Task: estimate the PBEsol result for silicon at the aluminum position (14-fold site) in Al$_2$Cu$_4$ScTi in P4/mmm, #123 (site fraction 1/8).
Answer: density of states within about 0.4 eV of the Fermi level 0.317 states/eV per atom

Task: estimate the r²SCAN+SOC result for In5SnSe6 in P-1 (close pair).
Answer: density of states within about 0.4 eV of the Fermi level 0.084 states/eV per atom

Task: estimate the GFN1-xTB (tight binding) result for phosphorus at the silicon position (site 8 of 8) in CGe$_3$Si$_4$ in Pmm2, #25 (x_P = 12.5%).
Answer: density of states within about 0.4 eV of the Fermi level 0.146 states/eV per atom

Q: What does HSE06 give for YZrSe3 in P-1?
A: The density of states within about 0.4 eV of the Fermi level is 0.392 states/eV per atom.

Q: What does PBEsol give for lead at the hafnium position in Hf$_3$NZn$_3$ in Fd$\bar{3}$m, #227 (site fraction 1/12)?
A: The density of states within about 0.4 eV of the Fermi level is 0.552 states/eV per atom.

Q: What does r²SCAN+D3(BJ) give for a neutral hafnium vacancy in HfSSe$_3$Ta in P3m1, #156 (supercell of 24 atoms)?
A: The density of states within about 0.4 eV of the Fermi level is 0.602 states/eV per atom.

Q: What does r2SCAN give for Nb$_5$Ta in F$\bar{4}$3m, #216?
A: The density of states within about 0.4 eV of the Fermi level is 0.946 states/eV per atom and the energy of mixing from Nb and Ta in the Fd-3m structure is -15.19 meV/atom.

Task: estimate the PBEsol result for silicon at the chromium position in cubic Laves phase Cr$_2$Nb (site fraction 1/16).
Answer: density of states within about 0.4 eV of the Fermi level 0.980 states/eV per atom

Task: estimate the SCAN+rVV10 result for C$_2$GeInSc$_4$ in P$\bar{6}$m2, #187.
Answer: density of states within about 0.4 eV of the Fermi level 0.360 states/eV per atom

Q: What does r²SCAN+D3(BJ) give for aluminum at the zinc position (site 2 of 2) in NSbZn in Cm, #8 (site fraction 1/10) (remark: doubtful: the cell isn't fully relaxed)?
A: The density of states within about 0.4 eV of the Fermi level is 0.151 states/eV per atom.

Q: What does r²SCAN+rVV10 give for manganese at the copper position in orthorhombic CuO$_2$Sr (site fraction 1/8)?
A: The density of states within about 0.4 eV of the Fermi level is 0.158 states/eV per atom and the largest spin moment on one atom is 3.340 μB.

Q: What does BEEF-vdW give for delta-AuSn in P6$_3$/mmc, #194?
A: The density of states within about 0.4 eV of the Fermi level is 0.341 states/eV per atom.

Task: estimate the HSE06 result for BaCuPt in P$\bar{6}$m2, #187.
Answer: density of states within about 0.4 eV of the Fermi level 0.295 states/eV per atom

Task: estimate the HSE06 result for MoRu2Ni2 in I4mm.
Answer: density of states within about 0.4 eV of the Fermi level 0.822 states/eV per atom

Task: estimate the HSE06 result for Ag substituting for In in Pt8In2P in Cmmm (1 in 6).
Answer: density of states within about 0.4 eV of the Fermi level 0.442 states/eV per atom

Q: What does r²SCAN+SOC give for a neutral molybdenum vacancy in ordered V$_3$W$_{0.5}$Mo$_{0.5}$ in Amm2, #38 (supercell of 32 atoms)?
A: The density of states within about 0.4 eV of the Fermi level is 1.285 states/eV per atom.

Task: estimate the HISS result for copper at the platinum position in PtZn$_3$ in Pm$\bar{3}$m, #221 (site fraction 1/8).
Answer: density of states within about 0.4 eV of the Fermi level 0.235 states/eV per atom

Q: What does GFN1-xTB (tight binding) give for CGeSi in P1, #1?
A: The density of states within about 0.4 eV of the Fermi level is 0.156 states/eV per atom.

Q: What does HSE06 give for GeNi$_3$PdSi$_3$ in R3, #146 (remark: doubtful: the average over energy may be far from the value at the Fermi level itself, and can even change the other way)?
A: The density of states within about 0.4 eV of the Fermi level is 0.277 states/eV per atom.

Q: What does r2SCAN give for Zr6Ru5Pd in Immm?
A: The density of states within about 0.4 eV of the Fermi level is 0.542 states/eV per atom.

Q: What does LDA give for a neutral iridium vacancy (site 3 of 3) in Ir$_5$Ti$_6$W in Cmmm, #65 (supercell of 36 atoms)?
A: The density of states within about 0.4 eV of the Fermi level is 0.773 states/eV per atom.

Task: estimate the PBEsol result for a neutral nickel-on-cobalt antisite in Al$_3$CoNi$_2$Ru$_2$ in R3m, #160 (supercell of 32 atoms).
Answer: density of states within about 0.4 eV of the Fermi level 0.740 states/eV per atom, spin polarisation near the Fermi level -32.04 %, net spin moment of the cell 8.574 μB and largest spin moment on one atom 1.709 μB

Q: What does PBEsol give for a neutral silver-on-tellurium antisite (next to 5 Ag and 1 Bi) in Ag$_3$BiTe$_4$ in C2/m, #12 (supercell of 24 atoms)?
A: The density of states within about 0.4 eV of the Fermi level is 0.428 states/eV per atom.

Task: estimate the LDA result for BiO$_4$Ru in Cmcm, #63.
Answer: density of states within about 0.4 eV of the Fermi level 0.559 states/eV per atom, spin polarisation near the Fermi level 1.61 % and largest spin moment on one atom 0.053 μB

Task: estimate the LDA result for a neutral Zr vacancy in Zr4Co7Ge6 in Im-3m (34-atom cell).
Answer: density of states within about 0.4 eV of the Fermi level 0.565 states/eV per atom

Task: estimate the PBEsol result for CaIrPtSi$_2$ in P4/nmm, #129.
Answer: density of states within about 0.4 eV of the Fermi level 0.367 states/eV per atom

Q: What does PBEsol give for a neutral iridium-on-scandium antisite (next to 1 Cu, 4 Ir, 3 Mg and 6 Sc) in CuIr$_2$MgSc$_4$ in R$\bar{3}$m, #166 (supercell of 32 atoms)?
A: The density of states within about 0.4 eV of the Fermi level is 0.633 states/eV per atom.

Task: estimate the LDA result for Al$_4$C$_5$Zr$_2$ in C2/m, #12.
Answer: density of states within about 0.4 eV of the Fermi level 0.172 states/eV per atom

Task: estimate the vdW-DF2 result for AsIrOY in P4/nmm, #129.
Answer: density of states within about 0.4 eV of the Fermi level 0.387 states/eV per atom

Task: estimate the TM result for aluminum at the gallium position in C$_2$GaNiV$_4$ in P$\bar{6}$m2, #187 (site fraction 1/4).
Answer: density of states within about 0.4 eV of the Fermi level 0.611 states/eV per atom

Task: estimate the MN15-L result for As substituting for In in D019 Ti3In in P63/mmc (16.7% As).
Answer: density of states within about 0.4 eV of the Fermi level 0.982 states/eV per atom

Q: What does HSE06 give for a neutral Ag interstitial in PtNiAgAl3 in P3m1 (24-atom cell) (remark: doubtful: a label or description may not fit the structure that was computed)?
A: The density of states within about 0.4 eV of the Fermi level is 0.263 states/eV per atom.